First-principles data

4H-silicon carbide, arsenic-fluorine pair (As(Si)–F(C)), 4H polytype, charge +1, spin 1/2, on the hexagonal site of Si and the quasi-cubic site of C, about C1 symmetry, nucleus: Si with 3 C at 1.86 to 1.88 Å, with the most spin / DFT-HSE06 (remark: the isotropic part lacks core polarization) / ²⁹Si isotropic hyperfine coupling constant -408 MHz / anisotropic ²⁹Si hyperfine constant b (A∥ = a + 2b) -60.5 MHz
beta-silicon nitride, rhodium interstitial defect, charge +1, spin 1, about S6 symmetry, nucleus: Si with 4 N at 1.72 to 1.76 Å, 3.47 Å from the atom with the most spin, mean of 6 alike / r²SCAN on HSE06 geometries (remark: the isotropic part lacks core polarization) / ²⁹Si isotropic hyperfine coupling constant 1.80 MHz / anisotropic ²⁹Si hyperfine constant b (A∥ = a + 2b) -0.31 MHz
hafnium silicate (No. 141), copper atom occupying a hafnium lattice site, charge +1, spin 2, about C1 symmetry, nucleus: Si with 4 O at 1.60 to 1.71 Å, 4.11 Å from the atom with the most spin / DFT-HSE06 (remark: a lower, rearranged state exists; the isotropic part lacks core polarization) / ²⁹Si isotropic hyperfine coupling constant 7.36 MHz / anisotropic ²⁹Si hyperfine constant b (A∥ = a + 2b) -0.36 MHz
low quartz (silica), boron-zirconium pair (B(Si)–Zr(Si)), charge 0, spin 1/2, about C1 symmetry, nucleus: Si with 4 O at 1.60 to 1.61 Å, 4.3 Å from the atom with the most spin / DD-PBE0 on HSE06 geometries (remark: the isotropic part lacks core polarization) / ²⁹Si isotropic hyperfine coupling constant -1.02 MHz / anisotropic ²⁹Si hyperfine constant b (A∥ = a + 2b) -0.20 MHz
diamond cubic silicon, substitutional gold atom paired with a vanadium interstitial defect, charge 0, spin 1, about C3v symmetry, nucleus: Si with 4 Si at 2.35 to 2.36 Å, 8.22 Å from the atom with the most spin, mean of 3 alike / DD-PBE0 on HSE06 geometries (remark: the isotropic part lacks core polarization) / ²⁹Si isotropic hyperfine coupling constant 4.36 MHz / anisotropic ²⁹Si hyperfine constant b (A∥ = a + 2b) 0.96 MHz
zinc-blende Si0.5Ge0.5, gold atom occupying a silicon lattice site, an ordered alloy, charge +1, spin 1, about C1 symmetry, nucleus: Si with 4 Ge at 2.38 to 2.42 Å, 3.98 Å from the atom with the most spin / DFT-HSE06 (remark: the ground state is unsure; the isotropic part lacks core polarization) / ²⁹Si isotropic hyperfine coupling constant -5.02 MHz / anisotropic ²⁹Si hyperfine constant b (A∥ = a + 2b) -1.85 MHz
monoclinic zirconia, silicon-silicon pair (Si(Zr)–Si(Zr)), charge -1, spin 1/2, about C1 symmetry, nucleus: Si with 4 O at 1.64 to 1.67 Å, part of the defect, 5.87 Å from the atom with the most spin / PBEsol on HSE06 geometries (remark: this charge is never the stable one; the isotropic part lacks core polarization) / ²⁹Si isotropic hyperfine coupling constant 0.02 MHz / anisotropic ²⁹Si hyperfine constant b (A∥ = a + 2b) -0.04 MHz
hexagonal La2O3 (P-3m1), Si on La's site next to Zr on La's site, charge +1, spin 1/2, about Cs symmetry, nucleus: Si with 4 O at 1.64 to 1.70 Å, 1 Zr at 3.09 Å and 2 La at 3.23 Å, part of the defect, 3.09 Å from the atom with the most spin / DFT-HSE06 (remark: this charge is never the stable one; the isotropic part lacks core polarization) / ²⁹Si isotropic hyperfine coupling constant -39.3 MHz / anisotropic ²⁹Si hyperfine constant b (A∥ = a + 2b) -0.43 MHz
sinoite (disilicon dinitride oxide), nitrogen-nitrogen pair (N(O)–N(O)), charge +1, spin 1/2, about Cs symmetry, nucleus: Si with 4 N at 1.69 to 1.84 Å, 1.84 Å from the atom with the most spin, mean of 2 alike / DD-PBE0 on HSE06 geometries (remark: the isotropic part lacks core polarization) / ²⁹Si isotropic hyperfine coupling constant 16.6 MHz / anisotropic ²⁹Si hyperfine constant b (A∥ = a + 2b) 0.59 MHz